Computed values

* Heusler Co2SiV, (110)-oriented surface, 6.0 Å film: DFT (PBE) surface energy γ 1.87 J/m²
* Co2Cu2Ni (space group Immm), (001)-oriented surface, 18.6 Å film: DFT (PBEsol) DOS within ~0.2 eV of EF 1.142 states/eV per atom, spin polarization P close to the Fermi level -65.93 %, largest atomic spin magnetic moment 1.857 μ_B